First-principles data

According to r2SCAN, V_O defect in the interface region of a-HfO$_2$ on a-InGaZnO$_4$ (0.7 Å into the amorphous HfO2 from interface 2, total charge +1, reaction: H in the O vacancy → the vacancy + H on a nearby anion) (remark: one path at one site in one model; not checked against measurements) has an activation energy of the forward reaction of 1.93 eV, a reverse activation energy of 0.43 eV and an energy change of the reaction (products minus reactants) of 1.50 eV.

According to harmonic transition-state theory on rev-vdW-DF2, MoOCl$_2$* dissociation to MoCl$_2$* + O* over the hexagonal MoSi$_2$(10-11) surface with Si termination (remark: this method missed its lab check on barriers) has a log10 of the forward rate coefficient in s⁻¹ at 200 °C of 0.5, a log10 of the forward rate coefficient in s⁻¹ at 300 °C of 2.7 and a log10 of the forward rate coefficient in s⁻¹ at 400 °C of 4.3.

According to ωB97M(2)//PBE0-D3(BJ), the gas-phase reaction [Bi(OEt)3]2 → 2 Bi(OEt)3 (remark: not checked against measurements) has a dissociation enthalpy (T = 298 K) of 90.2 kJ/mol.

At the r2SCAN-D4//PBE0-D3(BJ) level, the gas-phase reaction AlH3(NHMe2) → AlH3 + HNMe2 (remark: this method missed its lab check) shows a bond strength as the dissociation enthalpy at T = 298 K of 139.4 kJ/mol.

According to PBEsol on HSE06 geometries, the manganese interstitial in diamond cubic silicon (charge +2, spin 5/2, about Td symmetry, nucleus: Si with 4 Si at 2.35 to 2.43 Å and 1 Mn at 2.48 Å, 2.48 Å from the atom with the most spin, mean of 4 alike) (remark: the isotropic part lacks core polarization) has an isotropic HFCC of ²⁹Si of 2.99 MHz and an anisotropic part b of the silicon-29 hyperfine interaction (where A∥ = a + 2b) of 1.20 MHz.

According to r2SCAN+rVV10, octafluorocyclobutane adsorbed on amorphous SiO2 with 4.1 OH per nm² (molecularly adsorbed at 0.69 per nm²) (remark: one small patch, and a learned potential made the glass; the surface is metastable, as it has a lower form) has a shortest H···F hydrogen-bond distance (surface O-H donor) of 2.10 Å and a largest change in carbon-fluorine bond length on adsorption of 0.011 Å.

At the r2SCAN on r2SCAN+rVV10 geometries level, a C atom (bonded to 3 H and C) of intact adsorbed BuOH on Ru(0001), with a quarter layer of O in hcp hollows (2×2) (coverage 0.99 per nm²) (remark: the hole is probably overscreened in this small cell) shows a QTAIM charge of C in the presence of the core hole, including the hole's charge of -1.10 e and a Bader electron gain ΔN of the adsorbate in response to core ionization (overestimates the transferred charge) of 0.23.

According to LAK on r2SCAN geometries, an O atom (bonded to 1 In, 2 Ga and 1 Zn; 3.15 Å from the defect) at interstitial H (charge -1; as a hydroxyl; nearest metals Zn at 2.3 Å, Ga at 2.5 Å, Zn at 2.8 Å, Ga at 2.9 Å and Ga at 3.2 Å) in InGaZnO$_4$ with an amorphous structure (remark: such values missed their lab check; a learned potential made the glass; it may ionize in a larger cell; metals trap two of the electrons, and in HSE06 such forms are almost never as stable as charge +1; includes a lasting rearrangement of the glass) has an electric quadrupole coupling constant C_Q of the O-17 nucleus of 3.37 MHz.

At the optB88-vdW//rev-vdW-DF2 level, adsorbed CH$_2$C(CH$_2$)N on Cu(111) (remark: the same calculation in rev-vdW-DF2 missed its lab check) shows a formation energy relative to CH$_4$(g), NH$_3$(g) and H$_2$(g) of 4.62 eV.

At the transition-state theory on optB88-vdW//r2SCAN+rVV10 (no better than guessing on published processes) level, the initial uptake of tricarbonyl(trimethylenemethane)ruthenium after the inhibitor ethanol (100 Pa; a full layer wherever it stays) on Cu2O(100) with 5.6 bridging OH per nm² (a model of copper's native oxide) versus amorphous SiO2 with 4.1 OH per nm² (precursor at 10 Pa) (remark: r2SCAN+rVV10 missed its lab check on sticking probabilities; first steps on ideal surfaces, not a film's selectivity; one patch of a glass that a learned potential made; the limits are for a further step that takes 1 s or no time; the reference surface relaxed to a lower form; the slab has a lower form; this approach missed its lab check on selectivity; uptake on oxidised Cu may be too low) shows a lower bound of log10 of the oxidized-Cu-to-SiO$_2$ uptake-rate ratio at 250 °C of -35.1, a lower bound of log10 of the oxidized-Cu-to-SiO$_2$ uptake-rate ratio at 350 °C of -29.3, a log10 of the oxidized-Cu/SiO$_2$ uptake rate ratio, upper limit, at 250 °C of -32.9 and a log10 of the oxidized-Cu/SiO$_2$ uptake rate ratio, upper limit, at 350 °C of -25.4.

According to DD-PBE0 on r2SCAN geometries, an additional gallium atom in the amorphous Si$_2$N$_2$O matrix (total charge +1, sample mean over the set of cells) (remark: not checked against measurements; a learned potential made the glass; the guest binds to a flaw of the glass in some cells) has a barrier to diffuse 10 Å from its lowest-energy site of 3.06 eV.

At the r2SCAN+rVV10 level, perovskite SrHfO3 with 6 Ca for Sr in 8 formula units (one quasi-random cell, stress-free, space group P21/m, pseudocubic axes a ≤ b ≤ c) (remark: not checked against measurements) shows a cell parameter a of 3.997 Å, a b-axis length of 4.003 Å, a c-axis lattice constant of 4.010 Å, a V$_f$.u. of 64.15 Å3, an average inter-octahedral bond angle at the shared anions of 148.6 deg and a max. cell-angle deviation from 90° of 1.4 deg.